Relaxed structures from a DFT study of these cases, among others:
- the reaction HF(g) → HF(surface, split or whole) on initially bare 4H-SiC(11-20), after adsorbing 0.9 HF per nm²
- the removal of one surface atom as SiF(g) on initially bare 4H-SiC(11-20), after adsorbing 0.9 HF per nm²
- the removal of one surface atom as Si(g) on bare 4H-SiC(11-20)
- the reaction HF(g) → HF(surface, split or whole) on initially bare 4H-SiC(11-20), after adsorbing 3.7 HF per nm²
- the removal of one surface atom as SiF(g) on initially bare 4H-SiC(11-20), after adsorbing 3.7 HF per nm²
- the reaction HF(g) → HF(surface, split or whole) on initially bare 4H-SiC(11-20), after adsorbing 7.5 HF per nm²
- the removal of one surface atom as SiF(g) on initially bare 4H-SiC(11-20), after adsorbing 7.5 HF per nm²
- the removal of one surface atom as SiF4(g) on initially bare 4H-SiC(11-20), after adsorbing 7.5 HF per nm²

They can include metastable forms and reference structures, such as a clean host or a free molecule. Learned potentials proposed many of the starting structures, and made any amorphous part.

The surface at one coverage (C56FHSi56), relaxed in r2SCAN+rVV10 with the first 48 atoms held:
114
Lattice="10.6518 0 0 0 10.0683 0 0 0 29" pbc="T T F"
C 5.323 3.176 2
C 10.648 3.176 2
C 0.009 8.21 2
C 5.334 8.21 2
C 3.58 0.685 2.093
C 8.906 0.686 2.093
C 1.751 5.72 2.093
C 7.077 5.72 2.093
Si 0.177 4.915 2.233
Si 5.503 4.915 2.233
Si 5.154 9.95 2.233
Si 10.48 9.95 2.233
Si 3.742 2.418 2.278
Si 9.068 2.418 2.278
Si 1.589 7.452 2.278
Si 6.915 7.453 2.278
Si 2.654 0.008 3.533
Si 7.98 0.009 3.532
C 0.896 0.635 3.545
C 6.222 0.635 3.545
Si 0.884 2.519 3.497
Si 6.21 2.519 3.497
Si 2.677 5.043 3.533
Si 8.003 5.043 3.533
C 4.435 5.669 3.545
C 9.761 5.669 3.545
Si 4.447 7.553 3.497
Si 9.773 7.553 3.497
C 2.646 3.164 3.559
C 7.971 3.164 3.558
C 2.685 8.198 3.559
C 8.011 8.198 3.559
C 3.536 0.614 5.109
C 8.862 0.615 5.109
Si 3.553 2.506 5.117
Si 8.879 2.507 5.117
C 0.009 3.133 5.095
C 5.335 3.133 5.095
Si 0.018 5.021 5.114
Si 5.344 5.021 5.114
C 1.795 5.648 5.109
C 7.121 5.649 5.109
Si 1.778 7.54 5.117
Si 7.104 7.542 5.118
C 5.322 8.167 5.095
C 10.648 8.167 5.095
Si 5.313 10.055 5.114
Si 10.639 10.055 5.114
C 0.887 0.617 6.645
C 6.212 0.618 6.647
Si 0.884 2.512 6.643
Si 6.209 2.514 6.642
C 2.659 3.143 6.644
C 7.986 3.144 6.647
Si 2.671 5.032 6.645
Si 7.991 5.034 6.649
C 4.448 5.648 6.647
C 9.77 5.651 6.644
Si 4.45 7.541 6.644
Si 9.774 7.546 6.645
C 2.673 8.176 6.644
C 7.998 8.178 6.645
Si 2.663 10.06 6.643
Si 7.99 10.063 6.644
C 3.537 0.611 8.181
C 8.866 0.615 8.18
Si 3.55 2.502 8.166
Si 8.885 2.507 8.171
C 0.015 3.134 8.194
C 5.323 3.143 8.193
Si 0.016 5.025 8.177
Si 5.336 5.039 8.203
C 1.795 5.646 8.179
C 7.116 5.649 8.179
Si 1.78 7.538 8.173
Si 7.105 7.539 8.176
C 0 8.165 8.194
C 5.322 8.162 8.193
Si 5.312 10.046 8.172
Si 10.641 10.052 8.175
C 0.899 0.634 9.747
C 6.228 0.643 9.741
Si 6.223 2.522 9.726
C 2.657 3.167 9.727
C 7.971 3.168 9.731
C 9.746 5.667 9.74
C 2.689 8.193 9.731
C 8.017 8.198 9.728
Si 7.984 0.004 9.754
Si 0.888 2.518 9.789
Si 2.686 5.055 9.758
Si 7.978 5.056 9.769
C 4.448 5.646 9.759
Si 4.45 7.533 9.795
Si 9.774 7.551 9.792
Si 2.653 10.066 9.754
Si 3.696 2.403 11.018
Si 9.079 2.419 11
Si 0.166 4.92 11.046
Si 6.945 7.441 11.032
Si 1.589 7.452 11.015
Si 5.162 9.927 11.036
Si 10.479 9.948 11.058
C 3.592 0.678 11.193
C 8.905 0.69 11.195
C 1.733 5.722 11.179
C 7.065 5.709 11.198
C 0.004 3.177 11.28
C 5.321 3.195 11.273
Si 5.379 5.066 11.305
C 0.009 8.213 11.29
C 5.356 8.207 11.267
H 5.83 2.783 12.154
F 4.609 5.471 12.641

The surface at one coverage (C56F4H4Si56), relaxed in r2SCAN+rVV10 with the first 48 atoms held:
120
Lattice="10.6518 0 0 0 10.0683 0 0 0 29" pbc="T T F"
C 5.323 3.176 2
C 10.648 3.176 2
C 0.009 8.21 2
C 5.334 8.21 2
C 3.58 0.685 2.093
C 8.906 0.686 2.093
C 1.751 5.72 2.093
C 7.077 5.72 2.093
Si 0.177 4.915 2.233
Si 5.503 4.915 2.233
Si 5.154 9.95 2.233
Si 10.48 9.95 2.233
Si 3.742 2.418 2.278
Si 9.068 2.418 2.278
Si 1.589 7.452 2.278
Si 6.915 7.453 2.278
Si 2.654 0.008 3.533
Si 7.98 0.009 3.532
C 0.896 0.635 3.545
C 6.222 0.635 3.545
Si 0.884 2.519 3.497
Si 6.21 2.519 3.497
Si 2.677 5.043 3.533
Si 8.003 5.043 3.533
C 4.435 5.669 3.545
C 9.761 5.669 3.545
Si 4.447 7.553 3.497
Si 9.773 7.553 3.497
C 2.646 3.164 3.559
C 7.971 3.164 3.558
C 2.685 8.198 3.559
C 8.011 8.198 3.559
C 3.536 0.614 5.109
C 8.862 0.615 5.109
Si 3.553 2.506 5.117
Si 8.879 2.507 5.117
C 0.009 3.133 5.095
C 5.335 3.133 5.095
Si 0.018 5.021 5.114
Si 5.344 5.021 5.114
C 1.795 5.648 5.109
C 7.121 5.649 5.109
Si 1.778 7.54 5.117
Si 7.104 7.542 5.118
C 5.322 8.167 5.095
C 10.648 8.167 5.095
Si 5.313 10.055 5.114
Si 10.639 10.055 5.114
C 0.886 0.614 6.645
C 6.212 0.615 6.645
Si 0.883 2.508 6.641
Si 6.209 2.509 6.641
C 2.659 3.142 6.644
C 7.985 3.143 6.644
Si 2.667 5.03 6.645
Si 7.993 5.03 6.645
C 4.446 5.649 6.645
C 9.771 5.649 6.645
Si 4.448 7.543 6.641
Si 9.774 7.543 6.641
C 2.672 8.177 6.645
C 7.998 8.177 6.645
Si 2.664 10.064 6.645
Si 7.99 10.065 6.645
C 3.544 0.611 8.173
C 8.87 0.612 8.173
Si 3.553 2.498 8.169
Si 8.879 2.498 8.168
C 0 3.139 8.192
C 5.326 3.139 8.192
Si 0.008 5.031 8.196
Si 5.334 5.031 8.196
C 1.787 5.645 8.173
C 7.113 5.646 8.173
Si 1.779 7.532 8.169
Si 7.104 7.532 8.169
C 0.005 8.173 8.192
C 5.331 8.173 8.192
Si 5.324 10.065 8.196
Si 10.65 10.065 8.196
C 0.899 0.619 9.741
C 6.225 0.619 9.741
Si 0.895 2.502 9.728
Si 6.221 2.502 9.728
C 2.65 3.165 9.723
C 7.976 3.165 9.723
C 4.432 5.654 9.741
C 9.758 5.654 9.741
Si 4.437 7.536 9.728
Si 9.762 7.536 9.728
C 2.682 8.199 9.723
C 8.008 8.199 9.723
Si 2.668 0.018 9.756
Si 7.994 0.018 9.755
Si 2.664 5.052 9.755
Si 7.99 5.052 9.755
Si 3.681 2.393 11.033
Si 9.007 2.393 11.033
Si 1.65 7.427 11.034
Si 6.976 7.427 11.034
C 3.612 0.671 11.169
C 8.938 0.671 11.169
C 1.719 5.706 11.169
C 7.045 5.706 11.169
Si 5.291 0.016 11.268
Si 10.617 0.016 11.268
C 5.311 3.199 11.264
C 10.637 3.199 11.264
Si 0.041 5.05 11.268
Si 5.367 5.05 11.268
C 0.02 8.233 11.264
C 5.346 8.233 11.264
H 0.491 2.804 12.152
H 5.817 2.804 12.152
H 4.84 7.838 12.153
H 10.166 7.838 12.153
F 0.718 0.514 12.593
F 6.044 0.514 12.593
F 4.613 5.548 12.593
F 9.939 5.548 12.593

The surface at one coverage (C56F8H8Si56), relaxed in r2SCAN+rVV10 with the first 48 atoms held:
128
Lattice="10.6518 0 0 0 10.0683 0 0 0 29" pbc="T T F"
C 5.323 3.176 2
C 10.648 3.176 2
C 0.009 8.21 2
C 5.334 8.21 2
C 3.58 0.685 2.093
C 8.906 0.686 2.093
C 1.751 5.72 2.093
C 7.077 5.72 2.093
Si 0.177 4.915 2.233
Si 5.503 4.915 2.233
Si 5.154 9.95 2.233
Si 10.48 9.95 2.233
Si 3.742 2.418 2.278
Si 9.068 2.418 2.278
Si 1.589 7.452 2.278
Si 6.915 7.453 2.278
Si 2.654 0.008 3.533
Si 7.98 0.009 3.532
C 0.896 0.635 3.545
C 6.222 0.635 3.545
Si 0.884 2.519 3.497
Si 6.21 2.519 3.497
Si 2.677 5.043 3.533
Si 8.003 5.043 3.533
C 4.435 5.669 3.545
C 9.761 5.669 3.545
Si 4.447 7.553 3.497
Si 9.773 7.553 3.497
C 2.646 3.164 3.559
C 7.971 3.164 3.558
C 2.685 8.198 3.559
C 8.011 8.198 3.559
C 3.536 0.614 5.109
C 8.862 0.615 5.109
Si 3.553 2.506 5.117
Si 8.879 2.507 5.117
C 0.009 3.133 5.095
C 5.335 3.133 5.095
Si 0.018 5.021 5.114
Si 5.344 5.021 5.114
C 1.795 5.648 5.109
C 7.121 5.649 5.109
Si 1.778 7.54 5.117
Si 7.104 7.542 5.118
C 5.322 8.167 5.095
C 10.648 8.167 5.095
Si 5.313 10.055 5.114
Si 10.639 10.055 5.114
C 0.887 0.615 6.641
C 6.213 0.615 6.641
Si 0.886 2.509 6.636
Si 6.212 2.509 6.636
C 2.663 3.14 6.648
C 7.988 3.14 6.648
Si 2.667 5.027 6.646
Si 7.993 5.028 6.646
C 4.444 5.649 6.641
C 9.77 5.649 6.642
Si 4.445 7.543 6.636
Si 9.771 7.543 6.636
C 2.669 8.174 6.648
C 7.995 8.175 6.648
Si 2.664 10.061 6.646
Si 7.99 10.062 6.645
C 3.55 0.611 8.185
C 8.876 0.612 8.185
Si 3.554 2.504 8.184
Si 8.88 2.504 8.184
C 0.004 3.135 8.179
C 5.33 3.135 8.179
Si 0.006 5.022 8.181
Si 5.332 5.022 8.18
C 1.781 5.646 8.185
C 7.107 5.646 8.185
Si 1.777 7.538 8.184
Si 7.103 7.539 8.184
C 0.001 8.169 8.179
C 5.327 8.169 8.179
Si 5.325 10.056 8.18
Si 10.651 10.056 8.18
C 0.892 0.616 9.722
C 6.218 0.616 9.722
Si 0.895 2.505 9.718
Si 6.221 2.505 9.718
C 2.667 3.136 9.729
C 7.993 3.136 9.729
Si 2.67 5.019 9.723
Si 7.996 5.019 9.723
C 4.439 5.65 9.722
C 9.765 5.65 9.723
Si 4.436 7.539 9.718
Si 9.762 7.539 9.718
C 2.664 8.17 9.729
C 7.99 8.17 9.729
Si 2.661 10.053 9.723
Si 7.987 10.053 9.723
C 3.585 0.628 11.221
C 8.911 0.628 11.221
Si 3.577 2.483 11.227
Si 8.902 2.483 11.227
C 5.296 3.163 11.217
C 10.621 3.163 11.217
Si 0.02 5.007 11.22
Si 5.346 5.007 11.22
C 1.746 5.662 11.221
C 7.072 5.662 11.221
Si 1.755 7.517 11.227
Si 7.081 7.517 11.227
C 0.036 8.198 11.217
C 5.362 8.198 11.217
Si 5.311 10.041 11.22
Si 10.637 10.041 11.22
H 3.08 0.272 12.127
H 8.406 0.272 12.127
H 0.491 2.813 12.117
H 5.817 2.813 12.117
H 2.251 5.306 12.127
H 7.577 5.306 12.127
H 4.84 7.847 12.117
H 10.166 7.847 12.117
F 0.725 0.484 12.552
F 6.051 0.484 12.552
F 2.826 2.969 12.558
F 8.152 2.969 12.558
F 4.606 5.518 12.552
F 9.932 5.518 12.552
F 2.505 8.003 12.558
F 7.831 8.003 12.558

The surface at one coverage (C56F12H12Si56), relaxed in r2SCAN+rVV10 with the first 48 atoms held:
136
Lattice="10.6518 0 0 0 10.0683 0 0 0 29" pbc="T T F"
C 5.323 3.176 2
C 10.648 3.176 2
C 0.009 8.21 2
C 5.334 8.21 2
C 3.58 0.685 2.093
C 8.906 0.686 2.093
C 1.751 5.72 2.093
C 7.077 5.72 2.093
Si 0.177 4.915 2.233
Si 5.503 4.915 2.233
Si 5.154 9.95 2.233
Si 10.48 9.95 2.233
Si 3.742 2.418 2.278
Si 9.068 2.418 2.278
Si 1.589 7.452 2.278
Si 6.915 7.453 2.278
Si 2.654 0.008 3.533
Si 7.98 0.009 3.532
C 0.896 0.635 3.545
C 6.222 0.635 3.545
Si 0.884 2.519 3.497
Si 6.21 2.519 3.497
Si 2.677 5.043 3.533
Si 8.003 5.043 3.533
C 4.435 5.669 3.545
C 9.761 5.669 3.545
Si 4.447 7.553 3.497
Si 9.773 7.553 3.497
C 2.646 3.164 3.559
C 7.971 3.164 3.558
C 2.685 8.198 3.559
C 8.011 8.198 3.559
C 3.536 0.614 5.109
C 8.862 0.615 5.109
Si 3.553 2.506 5.117
Si 8.879 2.507 5.117
C 0.009 3.133 5.095
C 5.335 3.133 5.095
Si 0.018 5.021 5.114
Si 5.344 5.021 5.114
C 1.795 5.648 5.109
C 7.121 5.649 5.109
Si 1.778 7.54 5.117
Si 7.104 7.542 5.118
C 5.322 8.167 5.095
C 10.648 8.167 5.095
Si 5.313 10.055 5.114
Si 10.639 10.055 5.114
C 0.886 0.615 6.645
C 6.212 0.615 6.645
C 2.663 3.138 6.644
C 7.989 3.138 6.644
Si 2.667 5.024 6.637
Si 7.993 5.025 6.637
C 4.442 5.646 6.638
C 9.768 5.646 6.638
Si 4.445 7.543 6.633
Si 9.771 7.544 6.633
C 2.671 8.178 6.642
C 7.997 8.178 6.643
Si 2.664 10.064 6.649
Si 7.99 10.064 6.648
Si 0.886 2.508 6.653
Si 6.211 2.508 6.653
C 3.547 0.613 8.195
C 8.873 0.613 8.195
Si 3.552 2.501 8.18
Si 8.878 2.502 8.18
C 5.325 3.129 8.223
C 10.651 3.129 8.223
Si 0.006 5.015 8.173
Si 5.332 5.015 8.173
C 1.773 5.655 8.159
C 7.099 5.655 8.159
Si 1.775 7.54 8.169
Si 7.101 7.54 8.169
C 0.003 8.172 8.173
C 5.328 8.172 8.173
Si 5.322 10.062 8.185
Si 10.648 10.062 8.185
C 2.621 3.176 9.648
C 7.947 3.176 9.648
C 0.885 0.617 9.736
C 6.211 0.617 9.736
Si 2.66 5.037 9.683
Si 7.986 5.037 9.683
C 4.439 5.634 9.705
C 9.765 5.634 9.705
Si 4.441 7.529 9.703
Si 9.767 7.529 9.703
C 2.669 8.16 9.709
C 7.995 8.16 9.709
Si 2.658 10.042 9.731
Si 7.984 10.042 9.731
Si 0.894 2.502 9.787
Si 6.22 2.502 9.787
H 3.133 2.873 10.559
H 8.459 2.873 10.559
Si 0.025 5.05 11.216
Si 5.351 5.05 11.216
C 1.755 5.671 11.181
C 7.081 5.671 11.181
Si 1.771 7.506 11.206
Si 7.097 7.506 11.206
C 0.053 8.162 11.196
C 5.379 8.162 11.196
Si 5.323 9.994 11.215
Si 10.649 9.994 11.215
C 3.561 0.415 11.301
C 8.887 0.415 11.301
C 0.196 3.208 11.434
C 5.522 3.208 11.434
H 3.407 1.444 11.588
H 8.733 1.443 11.588
H 4.525 2.804 11.615
H 9.851 2.804 11.615
H 2.281 5.337 12.08
H 7.607 5.337 12.08
H 4.864 7.824 12.104
H 10.19 7.824 12.104
H 3.125 9.905 12.119
H 8.45 9.905 12.119
F 0.789 0.404 12.529
F 6.115 0.405 12.529
F 4.511 5.582 12.478
F 9.837 5.582 12.478
F 2.499 7.935 12.567
F 7.825 7.935 12.567
F 2.417 2.435 13.134
F 7.743 2.435 13.135
Si 0.947 3.012 13.124
Si 6.273 3.012 13.124
F 1.148 4.416 13.825
F 6.475 4.416 13.825
F 5.316 2.241 14.096
F 10.642 2.241 14.096

The surface at one coverage (C56F12H12Si56), relaxed in r2SCAN+rVV10 with the first 48 atoms held:
136
Lattice="10.6518 0 0 0 10.0683 0 0 0 29" pbc="T T F"
C 5.323 3.176 2
C 10.648 3.176 2
C 0.009 8.21 2
C 5.334 8.21 2
C 3.58 0.685 2.093
C 8.906 0.686 2.093
C 1.751 5.72 2.093
C 7.077 5.72 2.093
Si 0.177 4.915 2.233
Si 5.503 4.915 2.233
Si 5.154 9.95 2.233
Si 10.48 9.95 2.233
Si 3.742 2.418 2.278
Si 9.068 2.418 2.278
Si 1.589 7.452 2.278
Si 6.915 7.453 2.278
Si 2.654 0.008 3.533
Si 7.98 0.009 3.532
C 0.896 0.635 3.545
C 6.222 0.635 3.545
Si 0.884 2.519 3.497
Si 6.21 2.519 3.497
Si 2.677 5.043 3.533
Si 8.003 5.043 3.533
C 4.435 5.669 3.545
C 9.761 5.669 3.545
Si 4.447 7.553 3.497
Si 9.773 7.553 3.497
C 2.646 3.164 3.559
C 7.971 3.164 3.558
C 2.685 8.198 3.559
C 8.011 8.198 3.559
C 3.536 0.614 5.109
C 8.862 0.615 5.109
Si 3.553 2.506 5.117
Si 8.879 2.507 5.117
C 0.009 3.133 5.095
C 5.335 3.133 5.095
Si 0.018 5.021 5.114
Si 5.344 5.021 5.114
C 1.795 5.648 5.109
C 7.121 5.649 5.109
Si 1.778 7.54 5.117
Si 7.104 7.542 5.118
C 5.322 8.167 5.095
C 10.648 8.167 5.095
Si 5.313 10.055 5.114
Si 10.639 10.055 5.114
C 0.89 0.617 6.639
C 6.21 0.614 6.644
Si 0.889 2.509 6.635
Si 6.209 2.508 6.643
C 7.987 3.142 6.648
Si 2.669 5.026 6.644
Si 7.992 5.027 6.641
C 4.446 5.647 6.638
C 9.766 5.649 6.637
Si 4.449 7.543 6.645
Si 9.767 7.545 6.63
C 2.676 8.174 6.643
C 7.988 8.173 6.648
Si 2.666 10.062 6.647
Si 7.987 10.062 6.645
C 2.665 3.139 6.652
C 3.547 0.61 8.191
C 8.876 0.621 8.181
Si 3.554 2.502 8.193
Si 8.884 2.506 8.18
C 0.007 3.136 8.179
C 5.331 3.131 8.196
Si 0.009 5.02 8.169
Si 5.327 5.017 8.179
C 1.776 5.646 8.178
C 7.101 5.644 8.191
Si 1.78 7.541 8.169
Si 7.095 7.537 8.19
C 0.019 8.173 8.154
C 5.318 8.171 8.207
Si 0 10.06 8.175
Si 5.323 10.052 8.186
C 8.067 8.197 9.645
C 0.882 0.619 9.723
C 6.215 0.593 9.73
Si 0.892 2.506 9.725
Si 6.222 2.492 9.739
C 2.669 3.132 9.742
C 7.993 3.141 9.733
Si 2.652 5.011 9.719
Si 8.023 5.002 9.669
C 4.39 5.677 9.655
C 9.76 5.651 9.707
Si 4.393 7.54 9.746
Si 9.794 7.542 9.68
C 2.633 8.179 9.723
Si 2.649 10.057 9.728
Si 7.994 10.062 9.719
H 4.922 5.357 10.548
H 7.702 7.802 10.594
F 7.27 5.545 10.997
H 6.267 7.843 11.096
C 3.573 0.624 11.233
C 8.901 0.63 11.228
Si 8.895 2.49 11.243
C 10.615 3.165 11.221
Si 10.647 5.008 11.218
C 1.724 5.66 11.208
Si 1.724 7.512 11.212
C 0.014 8.197 11.21
Si 5.294 10.016 11.229
Si 10.627 10.043 11.221
Si 3.575 2.482 11.25
C 5.339 3.023 11.302
C 5.244 8.159 11.297
H 5.498 4.079 11.492
H 3.074 0.257 12.139
H 8.387 0.267 12.128
H 5.812 2.514 12.146
H 0.486 2.825 12.125
H 2.185 5.296 12.132
H 10.124 7.827 12.092
F 6.095 0.414 12.544
F 0.723 0.478 12.549
F 9.893 5.531 12.528
F 2.485 7.975 12.546
F 2.821 3.015 12.566
F 8.145 2.988 12.562
H 4.203 5.424 12.637
Si 5.228 7.612 13.072
C 4.718 5.881 13.484
F 6.77 7.706 13.475
H 5.646 5.314 13.626
F 4.502 8.662 14.009
F 2.132 5.822 14.556
Si 3.644 5.586 14.94
F 3.771 4.098 15.429
F 4.001 6.517 16.151

The surface at one coverage (C56F16H16Si56), relaxed in r2SCAN+rVV10 with the first 48 atoms held:
144
Lattice="10.6518 0 0 0 10.0683 0 0 0 29" pbc="T T F"
C 5.323 3.176 2
C 10.648 3.176 2
C 0.009 8.21 2
C 5.334 8.21 2
C 3.58 0.685 2.093
C 8.906 0.686 2.093
C 1.751 5.72 2.093
C 7.077 5.72 2.093
Si 0.177 4.915 2.233
Si 5.503 4.915 2.233
Si 5.154 9.95 2.233
Si 10.48 9.95 2.233
Si 3.742 2.418 2.278
Si 9.068 2.418 2.278
Si 1.589 7.452 2.278
Si 6.915 7.453 2.278
Si 2.654 0.008 3.533
Si 7.98 0.009 3.532
C 0.896 0.635 3.545
C 6.222 0.635 3.545
Si 0.884 2.519 3.497
Si 6.21 2.519 3.497
Si 2.677 5.043 3.533
Si 8.003 5.043 3.533
C 4.435 5.669 3.545
C 9.761 5.669 3.545
Si 4.447 7.553 3.497
Si 9.773 7.553 3.497
C 2.646 3.164 3.559
C 7.971 3.164 3.558
C 2.685 8.198 3.559
C 8.011 8.198 3.559
C 3.536 0.614 5.109
C 8.862 0.615 5.109
Si 3.553 2.506 5.117
Si 8.879 2.507 5.117
C 0.009 3.133 5.095
C 5.335 3.133 5.095
Si 0.018 5.021 5.114
Si 5.344 5.021 5.114
C 1.795 5.648 5.109
C 7.121 5.649 5.109
Si 1.778 7.54 5.117
Si 7.104 7.542 5.118
C 5.322 8.167 5.095
C 10.648 8.167 5.095
Si 5.313 10.055 5.114
Si 10.639 10.055 5.114
C 0.889 0.613 6.631
C 6.216 0.614 6.631
Si 0.883 2.509 6.637
Si 6.209 2.51 6.636
C 4.443 5.647 6.645
C 9.769 5.648 6.645
Si 4.443 7.538 6.632
Si 9.769 7.538 6.632
C 2.669 8.173 6.641
C 7.995 8.174 6.641
Si 2.665 10.063 6.647
Si 7.991 10.063 6.646
C 2.66 3.14 6.651
C 7.986 3.14 6.651
Si 2.665 5.026 6.653
Si 7.991 5.027 6.653
C 3.566 0.623 8.183
C 8.892 0.623 8.184
Si 3.553 2.51 8.188
Si 8.879 2.51 8.188
C -0.001 3.143 8.179
C 5.325 3.143 8.179
Si 0.006 5.022 8.188
Si 5.332 5.022 8.188
C 1.781 5.644 8.203
C 7.107 5.644 8.202
Si 1.778 7.533 8.173
Si 7.104 7.534 8.173
C 0.006 8.161 8.184
C 5.332 8.161 8.184
Si 0 10.052 8.163
Si 5.326 10.052 8.163
C 0.931 0.626 9.634
C 6.258 0.626 9.634
C 2.714 8.202 9.649
C 8.04 8.202 9.65
Si 0.881 2.497 9.712
Si 6.207 2.497 9.712
C 2.654 3.131 9.74
C 7.98 3.132 9.74
C 4.44 5.645 9.74
C 9.766 5.645 9.74
Si 4.422 7.508 9.675
Si 9.748 7.508 9.676
Si 2.672 10.057 9.703
Si 7.999 10.057 9.704
Si 2.66 5.021 9.758
Si 7.986 5.021 9.758
H 0.471 0.221 10.534
H 5.797 0.221 10.534
H 2.193 7.89 10.554
H 7.52 7.891 10.555
F 5.165 8.05 11.008
F 10.491 8.05 11.009
Si 3.538 2.462 11.241
Si 8.863 2.463 11.242
C 5.261 3.105 11.222
C 10.587 3.105 11.223
C 3.366 0.608 11.34
C 8.692 0.609 11.342
Si 5.317 4.973 11.256
Si 10.643 4.974 11.257
C 1.748 5.501 11.321
C 7.074 5.502 11.321
H 4.359 0.181 11.507
H 9.685 0.181 11.511
H 1.795 6.556 11.579
H 7.118 6.558 11.576
H 0.458 2.753 12.122
H 5.786 2.753 12.12
H 2.211 4.976 12.16
H 7.539 4.98 12.159
F 2.825 2.982 12.598
F 8.146 2.983 12.597
F 4.558 5.493 12.565
F 9.884 5.492 12.566
F 0.956 0.443 12.811
F 6.281 0.452 12.814
F 2.46 8.493 12.841
F 7.783 8.499 12.847
Si 2.505 0.017 12.851
Si 7.83 0.023 12.855
H 3.953 1.345 14.316
H 9.22 1.404 14.329
C 3.202 0.565 14.471
C 8.528 0.569 14.475
H 3.713 9.789 14.945
H 9.105 9.817 14.912
F 1.139 2.421 15.01
F 6.415 2.319 15.127
Si 1.939 1.209 15.624
Si 7.254 1.1 15.674
F 6.227 10.002 15.95
F 0.87 0.096 15.958
F 2.566 1.69 16.981
F 7.864 1.531 17.055
